Simulation summary

reaction Mo(PhMe)2(g) + 14 H2O(g) → Mo(s) + 14 CO(g) + 22 H2(g) by optB88-vdW//rev-vdW-DF2 (remark: this method missed its lab check, putting depositions too far uphill) -> electronic reaction energy 21.79 eV, reaction free energy with each gas at 1 bar (200 °C) 3.71 eV, reaction free energy with each gas at 1 bar (300 °C) 0.92 eV, reaction free energy with each gas at 1 bar (400 °C) -1.90 eV
a-GaZnO (Ga:Zn = 1:2), O atom (neighbours Ga at 1.83 Å (which has 4 O), Zn at 1.90 Å (3 O), Zn at 2.01 Å (4 O); 2.82 Å from the defect) at an O vacancy (charge 0; the missing O was bonded to 1 Ga and 3 Zn; nearest metals Zn at 1.5 Å, Ga at 1.7 Å, Zn at 2.0 Å, Zn at 3.1 Å and Zn at 3.2 Å) by LAK ΔSCF on r²SCAN geometries (remark: not checked against measurements; a learned potential made the glass) -> core-level O 1s binding-energy shift (relative to its element's mean in the defect-free film) -0.96 eV
freestanding (110)-oriented Hf0.5Zr0.5O2 thin film 8 cation layers thick, cut from the ferroelectric orthorhombic Pca2_1 phase, c as the polar axis, Hf layers alternating with Zr layers, each surface carrying 1 adsorbed NH3 per 37 Å² by LDA on r²SCAN+rVV10 geometries (remark: not checked against measurements; sensitive to the arrangement of H) -> magnitude of the difference between its faces' vacuum levels 0.01 eV
one Cs atom on free-standing graphene with a six-atom hole (one ring) whose 6 rim atoms each carry one F by HSE06+rVV10 on r²SCAN+rVV10 geometries (remark: the same calculation in r2SCAN+rVV10 missed its lab check) -> binding energy (at its deepest site, against the free atom, positive if bound) 1.79 eV, energy relative to the free atom (at the transition state for passing through) 1.75 eV, energy relative to an adatom on the pristine sheet (at its deepest site) -0.14 eV, energy relative to an adatom on the pristine sheet (at the transition state for passing through) 3.40 eV
aqueous cleavage of the Si-Si bond of SiH(OH)-SiH2 in the ring SiH(OH)(SiH2)4 (a cluster model of amorphous silicon) by OH⁻, extra explicit H2O: 3, etchant: 1 mol/L, pathway: direct, no adduct by PBE0-D3(BJ)/SMD//B3LYP-D4 (remark: this method missed its lab check; the change with temperature is unreliable; a lower path may exist) -> log10 of the Eyring rate per bond in s⁻¹ (80 °C, 1 mol/L of etchant) 1.2
formation of CH* and adsorbed atomic carbon from CHC* on rhodium (111) precovered with I at an areal density of 4.0 at./nm², 1.01 nm² surface supercell by optB88-vdW//rev-vdW-DF2 (remark: the same calculation in rev-vdW-DF2 missed its lab check on clean surfaces' barriers; the saddle has no imaginary mode on a rigid slab; the barrier may be too low, as DFT didn't follow the whole path) -> activation barrier from the adsorbed reactant 0.83 eV, reverse activation barrier from the separately adsorbed products 1.19 eV, energy of the transition state less that on the clean surface, both relative to the gas 0.58 eV
disilicon dinitride oxide (Cmc21), Fe_Si defect, charge -2, spin 2, about C1 symmetry, nucleus: Fe with 1 O at 1.88 Å and 3 N at 1.98 Å, part of the defect and with the most spin by HSE06 hybrid DFT (remark: transition-metal guests' couplings missed their lab check; the orbital term is left out, and may be large) -> principal ⁵⁷Fe hyperfine value (smallest in size) -5.43 MHz, principal ⁵⁷Fe hyperfine value (middle in size) -18.1 MHz, principal ⁵⁷Fe hyperfine value (largest in size) -25.2 MHz, core-polarization part of the isotropic ⁵⁷Fe hyperfine coupling -29.5 MHz
solid Ge3NH9 (SMILES [GeH3][N]([GeH3])[GeH3]), molecular crystal, space group P-1, Z = 2 in the primitive cell, hypothetical structure based on the Si analogue by rev-vdW-DF2 -> mean Ge-N bond length 1.849 Å, shortest intermolecular Ge-Ge contact 4.09 Å, shortest intermolecular Ge-H contact 3.06 Å, shortest intermolecular H-H contact 2.62 Å
zincblende gallium arsenide, Mo_Ga defect, net charge -1 per defect, number density 1 x 10^20/cm^3, scattering by free charge carriers excluded by PBEsol (partly with r²SCAN force constants) + T-matrix and Boltzmann transport (remark: the same calculation in r2SCAN missed its lab check on dopants that give free carriers; the defect's scattering is probably a little low; the change in the bonds probably reaches beyond the atoms calculated; from a small supercell, whose images affect the defect strongly; sensitive to a small gap between the defect's levels) -> mean phonon-defect scattering rate (0.5 THz) 0.017 ns⁻¹, mean phonon-defect scattering rate (1 THz) 0.30 ns⁻¹, mean phonon-defect scattering rate (1.5 THz) 5.1 ns⁻¹, mean phonon-defect scattering rate (2 THz) 46 ns⁻¹, mean phonon-defect scattering rate (3 THz) 40 ns⁻¹, mean phonon-defect scattering rate (4 THz) 6.2 ns⁻¹
SF4 adsorbed on single-layer MoS2 without a substrate, molecular adsorption, coverage 0.72 nm⁻² by r²SCAN+rVV10 (remark: not checked against measurements) -> adsorption energy (negative if bound) -0.28 eV
peroxide state of self-trapped holes (charge +2) in amorphous Ga-Zn oxide with cation ratio Ga:Zn = 5:1, in the few-Å vicinity of a VBM O atom, initially threefold coordinated (Ga 1.88 Å, Ga 1.91 Å, Zn 1.92 Å) by HSE06 (relaxed in HSE06) (remark: a learned potential made the glass; not checked against measurements, and a related check on crystals missed; one site in one model) -> effective correlation energy U -0.43 eV
cyclo[CCCHCHCH]* on Si-terminated PtSi(011) (lattice axes b < a < c) by optB88-vdW//rev-vdW-DF2 (remark: the same calculation in rev-vdW-DF2 missed its lab check) -> formation energy (against CH4(g) and H2(g)) 5.99 eV
ionizing electron collision that splits a free TaF molecule to give F + Ta⁺ + 2e by B2GP-PLYP-D3(BJ)//ωB97X-D3(BJ) (remark: not checked against measurements; spin-contaminated; an atom's spin-orbit lowering may be too small) -> thermochemical threshold energy at 0 K 13.49 eV
amorphous phase of In-Ga-Zn-O with 2:3:1 cation stoichiometry, O atom (bonded to 1 In and 2 Ga; 3.06 Å from the defect) at an O vacancy (charge +2; the missing O was bonded to 2 Ga and 1 Zn; nearest metals Zn at 1.6 Å, Ga at 2.4 Å, Ga at 2.7 Å, Zn at 3.5 Å and Ga at 3.5 Å) by r2SCAN meta-GGA (remark: such values missed their lab check; a learned potential made the glass; the sign means little, as η is near 1) -> quadrupole coupling C_Q of ¹⁷O 4.74 MHz, field-gradient asymmetry η 0.99
hydroxylated α-Al2O3(0001) with a bridging OH density of 15.3 nm⁻², band of the bend of OH bonded to two Al (mixed with the bend of OH bonded to two Al and Hf; the 2nd highest in wavenumber of 3 such; one mode per cell) at the reacting site after the step O-H* + Hf(OMe)4 → O-Hf(OMe)3* + MeOH, 1.4 nm² supercell by r²SCAN+rVV10 (remark: the product may have lower forms) -> share of the named motion in the band 79 %
single In atom on a pristine 2D GaSe sheet, one monolayer thick and freestanding, adatom at its adsorption site, supercell with 64 sheet atoms by HSE06+rVV10 on r²SCAN+rVV10 geometries -> highest filled level relative to the vacuum (on the atom's side) -3.71 eV, lowest empty level relative to the vacuum (on the atom's side) -3.19 eV
HfAuGa (P-6m2), structure optimized with r2SCAN by PBEsol + Boltzmann transport with a constant mean free path (remark: not checked against measurements) -> transverse orbital magnetoresistance Δρ/ρ (averaged over three axes, with field times mean free path at 100 T nm) 0.62 %, transverse orbital magnetoresistance Δρ/ρ (averaged over three axes, with field times mean free path at 1000 T nm) 36 %, longitudinal orbital magnetoresistance Δρ/ρ (averaged over three axes, with field times mean free path at 100 T nm) 0.26 %, longitudinal orbital magnetoresistance Δρ/ρ (averaged over three axes, with field times mean free path at 1000 T nm) 11 %
RhPb (P6/mmm), structure optimized with r2SCAN by HSE06 + Boltzmann transport with a constant mean free path (remark: the same calculation in r2SCAN missed its lab check; so anisotropic that a polycrystal's value can lie far from the mean) -> ordinary weak-field Hall coefficient at 295 K (negative if electron-like) (field along a) 0.440 ×10⁻¹⁰ m³/C, ordinary weak-field Hall coefficient at 295 K (negative if electron-like) (field along c) -21.8 ×10⁻¹⁰ m³/C, ordinary weak-field Hall coefficient at 295 K (negative if electron-like) (averaged over directions) -6.98 ×10⁻¹⁰ m³/C
O vacancy with extra NH, near the a-HfO2/a-InGa3Zn2O8 interface, within non-crystalline HfO2, 0.2 Å from interface no. 1 by r2SCAN meta-GGA (remark: one site in one model; the passivant doesn't stay bonded at the defect; this method missed its lab check) -> O-H bond length (charge state +4) 0.965 Å, harmonic O-H stretch wavenumber (charge state +4) 3753 cm-1, anharmonic O-H stretch wavenumber (charge state +4) 3578 cm-1, harmonic O-D stretch wavenumber (charge state +4) 2732 cm-1, anharmonic O-D stretch wavenumber (charge state +4) 2639 cm-1
diamond (carbon), B_C defect, charge 0, 1 unpaired e⁻, defect conc. 1E20/cm³ by HSE06 (partly with r²SCAN force constants) + T-matrix and Boltzmann transport (remark: the same calculation in r2SCAN missed its lab check; leaves out scattering by the defect's spin or reorientation; the change in the bonds probably reaches beyond the atoms calculated; rough, as its electronic state depends on the k-points; the force constants are rough) -> mean phonon-defect scattering rate from the mass change alone (4 THz) 0.00040 ns⁻¹, mean phonon-defect scattering rate from the mass change alone (6 THz) 0.0021 ns⁻¹, mean phonon-defect scattering rate from the mass change alone (8 THz) 0.0070 ns⁻¹, mean phonon-defect scattering rate from the mass change alone (12 THz) 0.042 ns⁻¹, mean phonon-defect scattering rate from the mass change alone (16 THz) 0.20 ns⁻¹, mean phonon-defect scattering rate from the mass change alone (24 THz) 0.95 ns⁻¹
OH-terminated amorphous HfO2 (6.7 OH nm⁻²), reaction OH* + ethanedithiol → C2H5S2* + H2O (ethanedithiol = 1,2-ethanedithiol), lateral cell area 1.19 nm², under 10 Pa of gas by transition-state theory on ωB97M-V//r²SCAN+rVV10 (remark: r2SCAN+rVV10 missed its lab check on sticking probabilities; a lower path may exist; one patch of a glass that a learned potential made; the product isn't quite the equation's) -> log10 of the net rate per site in s⁻¹, ignoring competing reactions (150 °C) 3.7, log10 of the net rate per site in s⁻¹, ignoring competing reactions (250 °C) 3.3, log10 of the net rate per site in s⁻¹, ignoring competing reactions (350 °C) 2.7, log10 of the net rate per site in s⁻¹, ignoring competing reactions (450 °C) 2.3
InGaZnO4 (amorphous, low density, 4.75 g/cm³), Ga atom (bonded to 5 O; 3.21 Å from the defect) at an O vacancy (charge +2; the missing O was bonded to 2 In and 1 Zn; nearest metals In at 2.2 Å, Zn at 2.3 Å, In at 2.4 Å, Ga at 3.2 Å and In at 3.5 Å) by r2SCAN meta-GGA (remark: such values missed their lab check; a learned potential made the glass; includes a lasting rearrangement of the glass) -> quadrupole coupling C_Q of ⁷¹Ga 10.9 MHz, field-gradient asymmetry η 0.47
an isolated pair of neutral Mg and Te atoms, lowest electronic state found, relative to the separate atoms by scalar-relativistic MP2 (remark: not checked against measurements; the basis may hold a barely bound electron too tightly) -> interaction energy (0.4 Å apart) 2235.4 eV
free pair of neutral oxygen and germanium atoms, lowest-energy electronic solution found, vs. two non-interacting atoms by scalar-relativistic Hartree-Fock (remark: not checked against measurements) -> interaction energy (0.45 Å apart) 703.5 eV, interaction energy (0.5 Å apart) 511.9 eV, interaction energy (0.6 Å apart) 288.0 eV, interaction energy (0.7 Å apart) 172.5 eV, interaction energy (0.8 Å apart) 106.6 eV, interaction energy (0.9 Å apart) 62.99 eV
adsorbate-free AlN(10-10), reaction GaH(g) → GaH* (adsorption of a growth species), surface cell area 1.23 nm² by HSE06-D3(BJ)//r²SCAN+rVV10 (remark: not checked against measurements) -> adsorption energy (negative if bound) -2.56 eV
clean W(110) surface, reaction Mo(NtBu)2(NMe2)2 → Mo(NtBu)2(NMe2)* + NMe2* (Mo(NtBu)2(NMe2)2 = bis(tert-butylimido)bis(dimethylamido)molybdenum) at a full inhibitor layer of trimethoxy(propyl)silane (bound by Si(nPr)(OMe)3 → SiC5H13O2* + CH2O* + ½ H2; 2.0 per nm²), 1.48 nm² surface unit cell by optB88-vdW//r²SCAN+rVV10 (remark: not checked against measurements; a product has no bond to the surface, and might desorb; the inhibitors move aside, over an unknown barrier) -> reaction energy (from the separated reactants to the adsorbed products) 0.64 eV
Au adatom on freestanding monolayer buckled arsenene by rev-vdW-DF2 (remark: not checked against measurements) -> binding energy of the free neutral atom to the sheet (positive if bound) 1.65 eV
Cl2 adsorbed on Si0.5Ge0.5(100)-(2×1), with one Cl on each dimer atom, coverage 0.82 per nm², intact by r²SCAN+rVV10 (remark: not checked against measurements; one random arrangement of the alloy; at best metastable, as a reacted form is lower in r2SCAN+rVV10) -> adsorption energy (negative if bound) -0.21 eV
one Au atom on free-standing monolayer 1H-MoS2 with one Mo vacancy, where it lands by r²SCAN+rVV10 (remark: this method missed its lab check) -> distance from the sheet's mid-plane 0.59 Å
Ru(0001) with 1 ML of H in fcc sites, surface Ru atom (bonded to 2 H and 9 Ru; level with the adsorbate-free surface's top heavy atom) beside intact adsorbed Zr(NMe2)4, coverage 0.99 × 10¹⁴ cm⁻² by r²SCAN on r²SCAN+rVV10 geometries (remark: partly dissociated, with a bond stretched by over 18%; a bond of the surface opens) -> Bader charge of Ru (ground state) 0.08 e, Bader charge of Ru (with the core hole, counting its charge) -0.22 e
gas-phase conversion of SiCl4 to SiCl3OOH via protonolysis by H2O2 with release of HCl by PW6B95-D3(BJ)//ωB97X-D3(BJ) (remark: the same calculation in ωB97M-V missed its lab check on activation energies) -> activation enthalpy at 298 K (from separated reactants, singlet path) 98.0 kJ/mol
gaseous OsO2F⁻, singlet, anion of: fluorodioxoosmium by ωB97X-D3(BJ) -> Hirshfeld charge on the Os atom 0.17 e, Hirshfeld charge on each O atom -0.41 e, Hirshfeld charge on the F atom -0.34 e